Calculated properties

Task: estimate the DFT-r2SCAN result for a neutral Te vacancy (site 3 of 3) in Hg3Zn2Se2Te3 [Cm] (30-atom cell, from the pure elements).
Answer: defect formation enthalpy ΔHf 1.4 eV

Q: What does DFT-PBEsol give for a neutral palladium antisite on the tin site (Pd_Sn) in orthorhombic CaPd2Sn [Pmmn, no. 59] (32-atom cell, from the pure elements)?
A: The defect formation enthalpy ΔHf is 1.4 eV.

Q: What does DFT-HSE06 give for a neutral palladium vacancy defect (Vac_Pd) (site 8 of 8) in triclinic Pd4Au2Ag [P1, no. 1] (28-atom cell, from the pure elements) (remark: doubtful: it includes the strain energy of another functional's geometry)?
A: The defect formation enthalpy ΔHf is 1.3 eV.

Q: What does DFT-PBEsol give for a neutral Zr-on-Hf antisite (13-fold site) in Hf3ZrRh2 [P4/mmm] (24-atom cell, from the pure elements)?
A: The defect formation enthalpy ΔHf is 0.0 eV.

Task: estimate the DFT-PBEsol result for a neutral sodium vacancy defect (Vac_Na) (11-fold site) in trigonal CsNa2Bi [P-3m1, no. 164] (32-atom cell, from the pure elements).
Answer: defect formation enthalpy ΔHf 1.4 eV

Q: What does DFT-r2SCAN give for a neutral H vacancy (5-fold site) in GdH3 [P-3c1] (24-atom cell, Gd-rich) (remark: doubtful: it includes the strain energy of another functional's geometry)?
A: The defect formation enthalpy ΔHf is 0.0 eV.

Q: What does optB88-vdW give for a neutral indium vacancy defect (Vac_In) (site 3 of 3) in monoclinic In3Al5N8 [Cm, no. 8] (48-atom cell, from the pure elements) (remark: doubtful: it includes the strain energy of another functional's geometry)?
A: The defect formation enthalpy ΔHf is 5.3 eV.

Q: What does DFT-PBEsol give for a neutral antimony vacancy defect (Vac_Sb) (4-fold site) in tetragonal La2Pd4AgSb3 [P-4m2, no. 115] (30-atom cell, from the pure elements)?
A: The defect formation enthalpy ΔHf is 2.8 eV.

Task: estimate the MACE-MPA-0 (machine-learned potential) result for a neutral Bi vacancy (site 3 of 3) in Sc3Bi2Se [C2/m] (36-atom cell, from the pure elements).
Answer: defect formation enthalpy ΔHf 2.3 eV

Q: What does DFT-HSE06 give for a neutral thallium vacancy defect (Vac_Tl) (site 2 of 2) in rhombohedral Tl2O [R-3m, no. 166] (24-atom cell, O-rich) (remark: doubtful: it includes the strain energy of another functional's geometry)?
A: The defect formation enthalpy ΔHf is 0.5 eV.

Task: estimate the LAK result for a neutral cadmium interstitial (Cd_i) in monoclinic CdMg4ZnO6 [Cm, no. 8] (36-atom cell, from the pure elements) (remark: doubtful: it includes the strain energy of another functional's geometry).
Answer: defect formation enthalpy ΔHf 5.0 eV

Task: estimate the DFT-PBEsol result for a neutral indium vacancy defect (Vac_In) in hexagonal Hf4InGeN2 [P-6m2, no. 187] (32-atom cell, from the pure elements).
Answer: defect formation enthalpy ΔHf 2.5 eV